DFT results

V4Cu5O12 [C2/c] by PBEsol (remark: doubtful) => cell volume per atom 10.1 A^3/atom